Simulation summary

Formula	Symmetry	System	Functional	Work function [eV]
C15 TaCo2(110)	Fd-3m, No. 227	terminated by a half-occupied layer of Co, with TaCo beneath	r2SCAN meta-GGA	4.34
In2Bi(0001)	P6_3/mmc, No. 194	In-terminated, with InBi beneath	r2SCAN+rVV10	3.98
CaCu4P2(100)	P4_2/mnm, No. 136	terminated by a half-occupied layer of Ca, with Cu beneath	r2SCAN meta-GGA	2.20
Ti2CrPt(001)	P4/mmm, No. 123	terminated by a half-occupied layer of Pt, with Ti beneath	r2SCAN meta-GGA	4.17
Fe4Al3Ge(110)	P4/mmm, No. 123	Fe4Al3Ge-terminated, with Fe4Al3Ge beneath	r2SCAN meta-GGA	4.54
LaNiSi2(001)	Cmcm, No. 63	LaNiSi2-terminated, with LaNiSi2 beneath	r2SCAN meta-GGA	3.73
ScFe6Ge4(01-12)	R-3m, No. 166	Ge-terminated, with 2 Fe beneath	r2SCAN meta-GGA	4.65
HfNiPtCu(101)	I-4m2, No. 119	Cu-terminated, with Pt beneath	r2SCAN meta-GGA	4.61
BaCu6As2	P4/mmm	(101) surface, ending in half a plane of As over Cu	r2SCAN meta-GGA	4.76
ScRu3C(110)	Pm-3m, No. 221	ScRuC-terminated, with 2 Ru beneath	r2SCAN meta-GGA	3.89
Mn2As	P4/nmm	(001) surface, ending in Mn over As	r2SCAN meta-GGA	3.63
CuIn3As2Se2	P-4m2	(101) surface, ending in Cu over Se	r2SCAN+rVV10	4.70
η-TiNi3(10-10)	P6_3/mmc, No. 194	TiNi-terminated, with 4 Ni beneath	r2SCAN meta-GGA	4.47
Cu2MgSnTe4(110)	I-4, No. 82	terminated by a half-occupied layer of Te, with Te and CuSn beneath	r2SCAN+rVV10	5.03
CeMg2Ni9(01-12)	R-3m, No. 166	terminated by 3 Ni, with Mg beneath	r2SCAN meta-GGA	4.33
L12 VPd3(100)	-	terminated by 2 Pd, with VPd beneath	r2SCAN meta-GGA	4.65
Nb7P4(001)	C2/m, No. 12	terminated by a half-occupied layer of Nb, with Nb and Nb beneath	r2SCAN meta-GGA	3.34
HfZrCN(10-11)	R3m, No. 160	Zr-terminated, with C beneath	r2SCAN meta-GGA	3.09
EuC2(110)	I4/mmm, No. 139	EuC2-terminated, with EuC2 beneath	r2SCAN meta-GGA	2.87
ZrSb(021)	Cmcm, No. 63	Sb-terminated, with Sb beneath	r2SCAN meta-GGA	4.77
Ti2CrRh(001)	P4/mmm, No. 123	Rh-terminated, with Ti beneath	r2SCAN meta-GGA	4.03
Cu4NiSi2S7	P1	(102) surface, ending in 1.5 Cu (out of Cu4NiSi2) over 7 S	r2SCAN meta-GGA	5.42
SrPd2P2	I4/mmm	(112) surface, ending in P over SrPd2	r2SCAN meta-GGA	3.60
CaSc4Pd5(100)	P4/mmm, No. 123	terminated by 5 Pd, with CaSc4 beneath	r2SCAN meta-GGA	4.45
In2Ti5N3(10-11)	R-3m, No. 166	Ti-terminated, with N, In, Ti and Ti beneath	r2SCAN meta-GGA	3.39
Ta4WMn(100)	P4/mmm, No. 123	terminated by a half-occupied layer of Ta2W, with Ta2Mn beneath	r2SCAN meta-GGA	3.48
filled β-Mn-type Mo3Pd2N(111)	-	Pd-terminated, with 3 Pd beneath	r2SCAN meta-GGA	4.42
SrRhSi2(10-1)	P2_1/m, No. 11	Sr-terminated, with Rh beneath	r2SCAN meta-GGA	2.51
full-Heusler Ni2NbGa(111)	-	Ni-terminated, with Nb beneath	r2SCAN meta-GGA	4.70
A15 Nb3Si(110)	-	Nb-terminated, with Nb and Nb beneath	r2SCAN meta-GGA	3.64
MoN2(10-12)	P6_3/mmc, No. 194	MoN2-terminated, with MoN2 beneath	r2SCAN meta-GGA	4.79
La5Ag4Zn(001)	P4/mmm, No. 123	Ag-terminated, with La, Ag, La, Ag, La and Ag beneath	r2SCAN meta-GGA	3.98